Simulation summary

LaPd4Au [Cmmm], on the lattice of LaPd4Cu
functional: DFT-r2SCAN
average nearest-neighbor distance ⟨d_NN⟩: 2.668 angstrom
mean distance d_avg of the 8 nearest atoms from the Au site: 2.642 angstrom